First-principles data

1. TlAl4As3S2 in P-4m2: r²SCAN+rVV10 calculated E_g^dir 1.43 eV
2. crystal of GaP grown at anion share 0 and a temperature of 900 °C, with beryllium doping of 10^17 per cm³: HSE (33% exact exchange) defect calculations acceptor transition level relative to the VBM 0.0392 eV